Computed values

| Compound | Method | d(ad–Ir), shortest, most stable site [Å] | Vertical distance above the outermost atom of the clean surface, at the minimum-energy site [Å] | Bader charge at the lowest-energy site [e] | Absolute value of the Hirshfeld-projected spin moment on the adatom, most stable site [Bohr magnetons] |
|---|---|---|---|---|---|
| a single W adatom on Ir(100) | r²SCAN+rVV10 | 2.44 | 1.58 | 0.92 | 0.00 |